Calculated properties

With HSE06, we obtain for Al at a substitutional site neighboring B at a substitutional site in diamond (carbon) (charge +1, spin 1/2, about Cs symmetry, nucleus: C with 3 C at 1.50 to 1.52 Å and 1 Al at 1.80 Å, 2.88 Å from the atom with the most spin, mean of 2 alike) (remark: probably depends on the cell's size) a smallest-magnitude principal value of the ¹³C hyperfine tensor of -0.45 MHz, a ¹³C hyperfine principal value A2 (intermediate in magnitude) of -0.68 MHz, a largest-magnitude principal value of the ¹³C hyperfine tensor of 20.2 MHz and a core contribution to A_iso(¹³C) of -7.62 MHz.
With HSE06, we obtain for a substitutional W impurity at the Si site in 3C-silicon carbide (3C polytype, charge 0, spin 1, about Td symmetry, nucleus: C with 4 Si at 1.89 Å, 3.61 Å from the atom with the most spin, mean of 12 alike) a smallest-magnitude principal value of the ¹³C hyperfine tensor of 0.45 MHz, a ¹³C hyperfine principal value A2 (intermediate in magnitude) of -0.62 MHz, a largest-magnitude principal value of the ¹³C hyperfine tensor of -0.66 MHz and a core contribution to A_iso(¹³C) of 0.03 MHz.